Within r2SCAN on r2SCAN+rVV10 geometries, the reaction Zn-O + HF → Zn-F + H-O of one molecule with one Zn-O bond in amorphous phase of InGaZnO4 (at one 1.97 Å bond picked as typical, with the attacked Zn bonded to 5 O, and the leaving O to 1 Ga, 1 Zn and 1 In at angles of 99° and 126° to the bond) (remark: the same calculation in r2SCAN+rVV10 missed its lab check on reaction energies; a learned potential made the glass; other bonds change too; the search is unsure in glasses with a metal; the molecule falls apart with no barrier; the attacked bond doesn't fully break; includes a lasting rearrangement of the glass) is found to have a ΔE_rxn (vs. free molecule + empty glass, negative = favourable) of 0.02 eV.